HISS predicts that the P_N-F_i complex in hexagonal gallium nitride (net magnetization 1 μB (q = 0), 0 μB (q = -1)) (remark: one charge is never the lowest (negative U); such values missed their lab check) has a Franck–Condon relaxation energy in charge state 0 after a vertical transition from charge state -1 of 0.82 eV, a Huang–Rhys factor on the q = 0 potential energy surface, starting from the q = -1 structure of 21, a 1D effective phonon energy ħΩ, charge 0, 0/-1 CCD of 36 meV, a Franck–Condon relaxation energy in charge state -1 after a vertical transition from charge state 0 of 1.11 eV, a Huang–Rhys factor on the q = -1 potential energy surface, starting from the q = 0 structure of 25 and a 1D effective phonon energy ħΩ, charge -1, 0/-1 CCD of 41 meV. DFT-LDA gives polar orthorhombic (Pca21) Hf0.5Zr0.5O2 with Sc on 12.5% of the cation sites and W on 6.25% of the cation sites (at zero stress, single quasirandom Hf13Zr13Sc4W2O64 supercell without domain walls, tensor axes: 1 long axis, 3 along P (P = 0 in fluorite)) (remark: not checked against measurements) a C11 of 373 GPa, a C22 of 382 GPa, a C33 of 373 GPa, a C23 of 127 GPa, a C13 of 114 GPa and a C12 of 147 GPa. RPBE//rev-vdW-DF2 gives the reaction Si2H6* → SiH3SiH2* + H* on Co/Si-terminated CoSi(100) precovered with 4.3 PF3 per nm² (1.17 nm² cell) (remark: not checked against measurements) a reaction energy at infinite separation of the adsorbed species of 0.27 eV. r2SCAN-D4//ωB97X-D3(BJ) predicts that the gas-phase protolysis Pt(CH3)2CpI + HI → Pt(CH3)CpI2 + CH4 (remark: the same calculation in ωB97M-V missed its lab check on activation energies) has an enthalpy change at 298 K from the separated reactants to the singlet activated complex of step 1 of 2 of 92.4 kJ/mol. harmonic transition-state theory on r2SCAN+rVV10//rev-vdW-DF2 gives SiBr2N(CH3)2(ads) → SiBrN(CH3)2(ads) + Br(ads) on Si-terminated Mo5Si3(110) (remark: the same calculation in rev-vdW-DF2 missed its lab check on barriers) a log10(kf/s⁻¹) at 200 °C of 9.8, a log10(kf/s⁻¹) at 300 °C of 10.4, a log10(kf/s⁻¹) at 400 °C of 10.8 and a log10 of the site-normalized backward rate constant in s⁻¹ at unit coverages, 300 °C of 2.1. PBEsol on HSE06 geometries gives the La_Zr-Y_Zr complex in ordered Hf0.5Zr0.5O2 (space group Pc) (polar orthorhombic phase, Hf and Zr in alternate (001) planes, charge -1, spin 1/2, about C1 symmetry, nucleus: O with 1 Zr at 2.12 Å, 2 Hf at 2.13 to 2.24 Å and 1 La at 2.44 Å, 4.64 Å from the atom with the most spin) (remark: this charge is never the stable one) a ¹⁷O Fermi contact term of -2.75 MHz, a ¹⁷O anisotropic hfi parameter (A∥ − a)/2 of -4.98 MHz, a ¹⁷O quadrupole coupling constant of -1.34 MHz and a local spin population from Voronoi analysis of 0.031 electrons. r2SCAN molecular dynamics predicts that a struck Ga lattice atom in GaSb (gallium antimonide) (space group F-43m) (struck atom bonded to 4 Sb, 8.29 eV transferred, single event, 144 atoms per cell, 0 K, initial momentum ~3° off [110] and 38° off the direction to a bonded atom, Ga lying 4.3 Å downrange at a lateral offset of 0.2 Å) has a PKA displacement at t = 653.85 fs of 5.44 Å and a PKA displacement at t = 976.35 fs of 4.98 Å. binary-encounter-Bethe (BEB) theory on G0W0 levels//ωB97X-D3(BJ) predicts that gaseous Y(OEt)3 (name: triethoxoyttrium) (remark: not checked against measurements) has a maximum total EI cross section of 28.5 Å² and an electron energy at which the ionization cross section peaks of 78 eV. B3LYP-D4/C-PCM gives intermediate no. 3 in the hydrolytic cleavage of the Si-N linkage of SiF3-NHCH3, a SiCN cluster model, in water (3 further explicit waters, in pure water, associative path; at this point: adduct) a Si–N_LG distance (LG: leaving group) of 1.954 Å, a new Si–O bond length of 1.638 Å and a new bond–leaving group bond angle of 88 deg. r²SCAN gives a Si dangling bond (three C back-bonds) near the nitrided SiO2/4H-SiC(0001) and (000-1) interfaces (0.7 Å into the 4H-SiC from interface 1, the Si face, (0001), of 4H-SiC against nitrided SiO2, total charge 0, reaction: Si-H + HCl → Si-Cl + H2) (remark: one path at one site in one model; the products have a lower arrangement; not checked against measurements) a back-reaction barrier, Eb,rev of 1.18 eV and a reaction energy ΔEr (EFS − EIS) of -0.09 eV. TASK on r2SCAN geometries gives bismuth-doped Si3Ge (P-4m2) containing 3.8×10²⁰ cm⁻³ of substitutional Bi_Si (1.04% of that sublattice) (ordered alloy, periodic neutral dopants, 2Si+2Ge neighbor site, undoped r2SCAN lattice parameters, site sym. mm2, w/o SOC) (remark: the same calculation in HSE06 missed its lab check; another form is close in energy, and other methods may prefer it) an electron optical mass (pristine host, rigid-band model, same carrier concentration) of 0.433 m_e and a bare plasma frequency ωp of the pristine host under rigid-band n-type doping to the same carrier density of 1.10 eV. r2SCAN + Kubo-Greenwood on PBEsol geometries gives a-W30Si45C25 (melt-quench model, fixed atomic positions) (remark: this method missed its lab check on glasses; glasses richer in Si come out far too low; some light atoms bonded to each other; a learned potential made the glass) a resistivity at 0 K of 298 micro-ohm cm. r²SCAN gives an O atom (bonded to 4 In; 3.20 Å from the defect) at an O vacancy holding one H (charge +1; as H on metal; the missing O was bonded to 2 In and 1 Ga; nearest metals Ga at 1.8 Å, In at 2.1 Å, In at 2.6 Å, In at 3.2 Å and In at 3.7 Å) in amorphous 3:1:1 indium-gallium-zinc oxide (remark: not checked against measurements; a learned potential made the glass; without the cell's charged background, about 0.2 eV higher per unit of positive charge; with the core hole its sign may differ) an initial-state chemical shift of the O 1s binding energy from its mean in the defect-free film of 0.93 eV and an O 1s binding energy shift in the initial-state approximation, relative to the same atom without the defect of 0.23 eV. HISS predicts that Ca on Ga's site next to a vacancy of O in beta-Ga2O3 (space group C2/m) (on the O site with 3 Ga neighbours at a mean 1.91 Å and the Ga site with 6 O neighbours at a mean 2.00 Å, net spin 1 μB at charge 0 and 0 μB at charge -1, in a metastable form at charge -1) (remark: one charge is never the lowest (negative U)) has a ΔQ (0/-1) of 4.37 amu^½ Å and a maximum ionic displacement between the 0 and -1 charge states of 0.35 Å. B3LYP-D4/C-PCM predicts that the H3O⁺ acid-hydrolysis intermediate of AlCl2(H2O)-PH2 (AlP cluster) on the path to aqueous Al-P bond cleavage (3 further explicit waters, etchant at 1 mol/L, hydrolysis; at this point: with the bond whole and no new group other than water on the metal) has an Al–P_LG distance (LG: leaving group) of 2.545 Å. rev-vdW-DF2 on r2SCAN+rVV10 geometries predicts that the reaction Si-O + CH3OH → Si-OCH3 + H-O of one molecule with one Si-O bond in amorphous SiO2 with one OH group to six Si (modelled as Si36O75H6) (at one 1.63 Å bond picked for a low transition state, with the attacked Si bonded to 4 O, and the leaving O to 2 Si at an angle of 136° to the bond) (remark: not checked against measurements; the glass is a bond-switching model; other bonds change too) has a reactant complex energy with respect to the isolated molecule and the empty glass of -0.20 eV. DFT-LDA gives perovskite BaTiO3 with 1 Sc for Ti and 1 Nb for Ti in 8 formula units (lowest arrangement found, stress-free, space group Cm, pseudocubic axes a ≤ b ≤ c, single domain at 0 K and fixed strain) (remark: the same calculation in r2SCAN+rVV10 missed its lab check; the cell is polar, so this may be a frozen ferroelectric's response) an orientationally averaged static dielectric constant of 76.8, an a-axis static dielectric constant of 95.3, a static dielectric constant along b of 95.3 and a static dielectric constant along c of 39.9. PBEsol on r2SCAN geometries predicts that the recoil ejection of Si from the surface of bare Si0.5Ge0.5(100)-p(2×2) with asymmetric dimers (Si kicked along the outward surface normal, bonded to the surface by 2 Si-Si and 1 Si-Ge bonds, 0.94 Å beneath the topmost atom, 1.22 nm² supercell, T = 0 K) (remark: not checked against measurements) has an energy required to fully detach neutral Si without re-optimisation of any atomic positions of 6.57 eV. HISS gives the Sb_Si-Si_i complex in diamond cubic silicon (total magnetic moment 0 μB for q = +1 and 1 μB for q = 0, metastable configuration at q = +1) (remark: it has rearranged away from the named sites) a ΔQ (+1/0) of 1.31 amu^½ Å and a maximum ionic displacement between the +1 and 0 charge states of 0.09 Å. PBE0-D3(BJ)/SMD//B3LYP-D4 gives the aqueous cleavage of the Sn-O bond of SnF3-OSn(OH)3 (a cluster model of SnO2) by H2O2 (keeping its O-O bond) (3 further explicit waters, etchant at 1 mol/L, a path on which the metal first binds the new group) (remark: this method missed its lab check; the metal has fewer neighbors than in many solids, so may react far more easily than its film; the metal may hold too few waters; ωB97M-V's barriers on metals are below measured ones; forms with a further bridge, which can be much lower, were left out) a Gibbs free energy barrier at 25 °C (largest rise from the reactants or any preceding minimum, including off-path minima) of 55.2 kJ/mol and a log10 k (Eyring, per bond, k in s⁻¹, 25 °C, 1 M etchant) of 3.1. HSE gives Tc_Zr in baddeleyite (zirconia) (charge -1, spin 1, about C1 symmetry, nucleus: Zr with 7 O at 2.06 to 2.28 Å, 3.34 Å from the atom with the most spin) (remark: not checked against measurements) a ⁹¹Zr quadrupole coupling constant CQ of -27.8 MHz and a η_EFG of 0.03. LDA on r2SCAN+rVV10 geometries predicts that a freestanding rutile-type SnO2 (P42/mnm) nanosheet with (110) faces and a thickness of 6 cation layers (2×1 cell, bare, 2 Ga on Sn sites and 1 O vacancy per 43 Å² cell, dopants in the outermost cation layer) (remark: the same calculation in r2SCAN+rVV10 missed its lab check) has a Ga segregation energy from the middle of the slab, negative values favourable of -0.484 eV per Ga. r²SCAN gives I_i in HfN (hafnium nitride) (space group Fm-3m) (I on the N site with the host atom pushed off it, p(HI) = p(H2) = 1 bar, assuming no compound formation) (remark: not checked against measurements; the lowest interstitial has a host atom off its site, which may take a high barrier to reach; the small cell strains the interstitial, raising its energy) a log10 of the iodine solubility (atoms per host atom) at 100 °C of -198.1, a log10 of the iodine solubility (atoms per host atom) at 400 °C of -112.0 and a log10 of the iodine solubility (atoms per host atom) at 800 °C of -72.0. binary-encounter-Bethe (BEB) theory on G0W0 levels//ωB97X-D3(BJ) gives gaseous ScCl3(NHMe2) (name: trichloro(dimethylamine)scandium) (remark: not checked against measurements) a Maxwellian EII rate coefficient at kT_e = 2 eV of 4.4e-16 m³/s, a Maxwellian EII rate coefficient at kT_e = 3 eV of 4.2e-15 m³/s, a Maxwellian EII rate coefficient at kT_e = 5 eV of 2.9e-14 m³/s and a Maxwellian EII rate coefficient at kT_e = 10 eV of 1.6e-13 m³/s.